LaBO3 [Ama2] was studied in r2SCAN with spin–orbit coupling, where its spin splitting ΔE_VB equals 0.00 meV and its CB spin splitting equals 0.00 meV. Within r²SCAN, LaIrGe2Si [I4mm] is found to have a DOS at the Fermi level (SOC included) of 0.30 per eV per atom. Within r2SCAN+rVV10, the 121Sb Mössbauer spectrum of zirconium indium antimonide ZrInSb [P4/nmm] is found to have an antimony isomer shift referenced to InSb of 0.55 mm/s, an eQV_zz(Sb) of -3.81 mm/s, a V_zz at the Sb nucleus of 8.69 ×10²¹ V/m² and an asymmetry parameter of the electric field gradient at Sb of 0.00. Within r²SCAN, LaSc2Al [P4/mmm] is found to have an intensity reflection coefficient at 450 nm of 64 %, an intensity reflection coefficient at 550 nm of 61 %, an intensity reflection coefficient at 633 nm of 62 % and an intensity reflection coefficient at 650 nm of 63 %. the Sc-Zr-Ag compound ScZrAg6 [C2/m] was studied in r²SCAN, where its volume-specific absorption cross-section σ_abs/V of a small sphere in H₂O (400–700 nm) equals 22 μm²/μm³ and its volume-specific absorption cross-section σ_abs/V of a small sphere in H₂O (700–1350 nm) equals 6.2 μm²/μm³. Within HSE06, the potassium lithium uranium telluride KLiUTe3 [Cmcm] is found to have a computed direct band gap of 1.81 eV. Within r²SCAN, the Ca-Sn compound Ca5Sn [Cmmm] is found to have a 5s orbital population per Sn atom (occupied states) of 1.8, a mean energy of the filled tin 5s states measured from the Fermi level of -7.00 eV, a 5p orbital population per Sn atom (occupied states) of 4.5 and a mean energy of the filled tin 5p states measured from the Fermi level of -1.64 eV. ZnUF6 [C2/m] was studied in HSE06, where its computed direct band gap equals 3.56 eV.